DFT results

formula  symmetry  case  theory  remark  log10 of the solubility in He atoms per host atom (100 °C)  log10 of the solubility in He atoms per host atom (400 °C)  log10 of the solubility in He atoms per host atom (800 °C)
Ni₂Si (dinickel silicide)  No. 62  interstitial He atom (Heᵢ), at 1 bar He, assuming no compound formation  PBEsol on rescaled r²SCAN geometries  not checked against measurements  -71.5  -42.7  -29.4